According to DFT (PBEsol), the (11-20) surface of Pb2TeS in R-3m (4.4 Å film) has an ionization potential (IP) of 4.84 eV.